platinum boride (Pt3B) (P6_322), C incorporated on the B sublattice, 1 in 6 / HSE06 / electronic DOS in a window of about ±0.4 eV centered on the Fermi energy 0.273 states/eV per atom